{"compound": "monoclinic In7 N1 P6", "space_group": "Cm", "method": "AM05", "theoretical gap between filled and empty levels [eV]": 0.000}
{"compound": "orthorhombic Al1 F5 H2 K2 O1", "space_group": "Cmcm", "system": "Ge-on-Al substitution (GeAl), sublattice concentration 1/4", "method": "DD-PBE0", "theoretical gap between filled and empty levels [eV]": 5.020, "net spin moment of the cell [μB]": 1, "largest spin moment on one atom [μB]": 0.320}
{"compound": "orthorhombic Ag2 Cd1 Ge1 Se2 Te2", "space_group": "Fmm2", "system": "I-on-Te substitution (ITe), sublattice concentration 1/8", "method": "optPBE-vdW", "theoretical gap between filled and empty levels [eV]": 0.000}
{"compound": "hexagonal Cs1 Mo3 S3", "space_group": "P63/m", "system": "Sb-on-Mo substitution (SbMo), sublattice concentration 1/12", "method": "HSE06", "theoretical gap between filled and empty levels [eV]": 0.583, "net spin moment of the cell [μB]": 1, "largest spin moment on one atom [μB]": 0.271}
{"compound": "WMo3S4Te4", "space_group": "Cm", "system": "neutral S vacancy (site 2 of 4), 24-atom cell", "method": "HSE06", "theoretical gap between filled and empty levels [eV]": 0.170}
{"compound": "monoclinic Cd3 S2 Te3 Zn2", "space_group": "Cm", "system": "neutral interstitial H (H_{i}), simulation box of 30 atoms", "method": "PBEsol", "remark": "doubtful: the moment doesn't fit the electron count, so bands are partly filled on this k-mesh", "theoretical gap between filled and empty levels [eV]": 0.000}
{"compound": "monoclinic Al3 As8 In5", "space_group": "Pm", "system": "neutral As vacancy (VAs) (site 8 of 8), simulation box of 32 atoms", "method": "r2SCAN", "remark": "doubtful: the moment doesn't fit the electron count, so bands are partly filled on this k-mesh", "theoretical gap between filled and empty levels [eV]": 0.000}
{"compound": "monoclinic Hf3 O8 V1", "space_group": "C2/m", "system": "neutral interstitial H (H_{i}), simulation box of 36 atoms", "method": "HSE06", "theoretical gap between filled and empty levels [eV]": 1.687, "net spin moment of the cell [μB]": 4, "largest spin moment on one atom [μB]": 1.654}
{"compound": "monoclinic In4 N3 P1", "space_group": "Pm", "system": "C-on-N substitution (CN) (site 2 of 3), sublattice concentration 1/12", "method": "r2SCAN", "theoretical gap between filled and empty levels [eV]": 0.000}
{"compound": "trigonal Mo1 Se1 Te7 W3", "space_group": "P3m1", "system": "As-on-Te substitution (AsTe) (site 3 of 7), sublattice concentration 1/21", "method": "N12", "theoretical gap between filled and empty levels [eV]": 0.000}
{"compound": "In2NP", "space_group": "P3m1", "method": "r2SCAN+D3(BJ)-ATM", "theoretical gap between filled and empty levels [eV]": 0.000}
{"compound": "monoclinic As2 In6 P1 Sb3", "space_group": "Cm", "method": "r2SCAN", "theoretical gap between filled and empty levels [eV]": 0.000}
{"compound": "tetragonal Cd1 Cu2 Sn1 Te4", "space_group": "I-42m", "method": "revPBE0", "theoretical gap between filled and empty levels [eV]": 1.299}
{"compound": "FeGa3", "space_group": "P42/mnm", "system": "Sc substituting for Fe, 1 in 8", "method": "HSE06", "theoretical gap between filled and empty levels [eV]": 0.000}
{"compound": "JBW zeolite silicon dioxide", "system": "N-on-O substitution (NO) (site 2 of 4), sublattice concentration 1/24", "method": "GW (G0W0@r2SCAN)", "theoretical gap between filled and empty levels [eV]": 4.762}
{"compound": "TaNb5As2P4", "space_group": "P1", "system": "Zr substituting for Ta, 1 in 4", "method": "PBEsol", "theoretical gap between filled and empty levels [eV]": 0.000}
{"compound": "tetragonal germanium diselenide", "space_group": "I-42d", "system": "Pt-on-Ge substitution (PtGe), sublattice concentration 1/16", "method": "r2SCAN", "theoretical gap between filled and empty levels [eV]": 0.444}
{"compound": "rhombohedral copper(III) fluoride", "space_group": "R-3c", "method": "LAK", "theoretical gap between filled and empty levels [eV]": 0.000}
{"compound": "HP-bismuth(III) oxide", "system": "Si-on-Bi substitution (SiBi) (3-fold site), sublattice concentration 1/16", "method": "HSE06", "theoretical gap between filled and empty levels [eV]": 0.000}
{"compound": "chalcopyrite silver indium telluride", "system": "Mn-on-Ag substitution (MnAg), sublattice concentration 1/8", "method": "LDA", "remark": "doubtful: the moment doesn't fit the electron count, so bands are partly filled on this k-mesh", "theoretical gap between filled and empty levels [eV]": 0.000}
{"compound": "monoclinic O9 Pb2 Sr1 Ti3", "space_group": "Pm", "system": "neutral O vacancy (VO) (site 6 of 9), simulation box of 30 atoms", "method": "r2SCAN50", "theoretical gap between filled and empty levels [eV]": 3.579}
{"compound": "hexagonal tungsten disilicide", "system": "Cd-on-Si substitution (CdSi), sublattice concentration 1/18", "method": "HSE06", "theoretical gap between filled and empty levels [eV]": 0.000}
{"compound": "cubic Al1 C1 Y3", "space_group": "Pm-3m", "method": "PBEsol", "theoretical gap between filled and empty levels [eV]": 0.000}
{"compound": "cubic rubidium nickel fluoride", "system": "Fe-on-Ni substitution (FeNi), sublattice concentration 1/6", "method": "SOGGA11-X", "theoretical gap between filled and empty levels [eV]": 4.973, "net spin moment of the cell [μB]": 2, "largest spin moment on one atom [μB]": 3.727}